First-principles data

Formula & Symmetry & Method & Remark & Result \\
\hline
Ga$_2$Al$_2$Sb$_3$As & P-4m2 & r2SCANh & - & total (electronic + ionic) dielectric constant 12.6 \\
γ-S & P2/c & the Bethe-Salpeter equation for an X-ray absorption spectrum (on r2SCAN's bands) & at one of S's 8 sites & S K-edge XANES first-peak cross section (BSE) 0.58 Mb \\
NiPtS$_2$ & Pmna & DFT (r2SCAN) & - & calculated E$_g$ (direct) 0.11 eV \\
Cs$_3$In$_2$GaSb$_{12}$ & C2 & DFT (r2SCAN) & - & ΔH$_f$ -0.31 eV atom⁻¹ \\
TiW$_2$C$_3$ & P-3m1 & DFT (r2SCAN) & - & cell volume per atom 10.3 Å3/atom \\
KBaCu2Sb2 & Pnnm & r2SCAN+rVV10 & - & ρ 5.30 g/cc; decomposition energy (negative if stable) 52 meV per atom; energy of cohesion 3.39 eV atom⁻¹; Fermi-level density of states 0.24 per eV per atom \\
LiCu3HfTiO6 & C2 & hybrid DFT (HSE06) & - & calculated E$_g$ (direct) 2.84 eV; ρ 5.98 g/cc \\
KInSb$_4$ & Fdd2 & r2SCAN+rVV10 & - & B$_0$ 30 GPa \\